First-principles data

MoSeTe (space group P-3m1), 2D sheet, 3 ML
functional: HSE06@PBE
remark: doubtful
ionization potential (IP): 4.98 eV

AlInO3 (space group R3m), (11-20) slab, t_film = 9.7 Å
functional: PBE+D3
ionization potential (IP): 5.68 eV

calcium orthostannate (Ca2SnO4) (space group Pbam), (100) slab, t_film = 8.6 Å
functional: LDA
ionization potential (IP): 5.77 eV

KCrS2 (space group R-3m), (11-20) surface, 7.2 Å film
functional: GGA-PBEsol
ionization potential (IP): 3.26 eV

costibite cobalt antimony sulfide, (100) slab, t_film = 3.6 Å
functional: r²SCAN
ionization potential (IP): 4.94 eV

ordered PbS0.5Se0.5 (space group R-3m), (11-20) slab, t_film = 8.5 Å
functional: GGA-PBEsol
ionization potential (IP): 4.66 eV

Ga6Te3Se2S, sheet
functional: LDA
remark: doubtful
ionization potential (IP): 5.40 eV

In2PBr (space group Pmn2_1), 2D sheet, 2 ML
functional: PBEsol+D3
remark: doubtful: the k-points may have missed a band edge, or a crossing of bands
ionization potential (IP): 5.43 eV

BiAgPCl (space group R3m), 2D sheet, 1 monolayer
functional: r2SCAN+D3(BJ)
remark: doubtful
ionization potential (IP): 4.05 eV

ordered ZnS0.5Te0.5 (space group R3m), (11-20) slab, t_film = 8.2 Å
functional: PBE+D3
ionization potential (IP): 5.42 eV

ZnPTe3 (space group C2/m), 2D sheet, 2 ML
functional: HSE
ionization potential (IP): 5.24 eV

ordered In0.75Al0.25P (space group Cm), (010) slab, t_film = 10.3 Å
functional: r2SCAN+rVV10
ionization potential (IP): 5.59 eV

Al3BAs4 (space group R3m), (11-20) slab, t_film = 3.8 Å
functional: HSE
ionization potential (IP): 5.86 eV

LiGaS2, (11-20) film, about 8 Å thick (on the ordered crystal's own axes), with Se for the outermost S
functional: GGA-PBEsol
ionization potential (IP): 6.00 eV

lithium hexafluorohafnate (Li2HfF6) (space group P-31m), (10-10) slab, t_film = 4.3 Å
functional: HSE06@PBE
ionization potential (IP): 10.47 eV

Al3Ga2InTe6, neutral aluminum on the gallium site (Al_Ga) in a sheet, 36 atoms/cell
functional: GGA-PBE
remark: doubtful
ionization potential (IP): 5.14 eV